Computed values

formula  case  theory  remark  adsorption energy for molecular (undissociated) adsorption, negative if favourable [eV]
Cl-terminated monoclinic HfO2(-111) (2.3 terminal and 6.9 bridging Cl nm⁻²)  tetrakis(tert-butoxo)hafnium adsorbed, cell footprint 1.31 nm²  r2SCAN+rVV10  not checked against measurements; includes the strain of a crowded layer  -0.97